Task: estimate the r²SCAN+rVV10 result for F2 Pb4 S3 in R3̄m, No. 166.
Answer: shear modulus 27 GPa and elastic modulus (E) 71 GPa